rev-vdW-DF2 predicts that subsurface interstitial H under the Sc-terminated ScSi(010) surface (axes c < a < b, the most weakly bound atom of an adsorbed layer of 10.3 H atoms/nm² (6 per cell), with the others left on the surface, most stable site 2.15 to 4.3 Å deep) has a ν_min(H) (lowest of 3 modes, fixed host) of 753 1/cm, a second lowest of the three H normal-mode frequencies in a rigid host of 769 1/cm and a H vib. freq. (fixed host, max. of 3 modes) of 911 1/cm.
rev-vdW-DF2 predicts that the TS for inward diffusion of H at Al-terminated NiAl(100) (H overlayer of 10.6 nm⁻² (7/cell), least-bound adatom between its lowest-energy sites at depth ≤ 2.15 Å and at 2.15–4.3 Å, the rest remaining on the surface) has a lower of the two H vibrational frequencies perpendicular to the path (host atoms fixed) of 1471 1/cm and a ν_⊥(H) (higher of two modes perpendicular to the path, fixed host) of 1520 1/cm.
rev-vdW-DF2 gives atomic H on the TiN(100) surface (H coverage 1.4 atoms/nm², lowest-energy site) (remark: run without spin, though it may be magnetic) a ν_min(H) (lowest of 3 modes, fixed host) of 460 1/cm, a second lowest of the three H normal-mode frequencies in a rigid host of 470 1/cm and a H vib. freq. (fixed host, max. of 3 modes) of 1469 1/cm.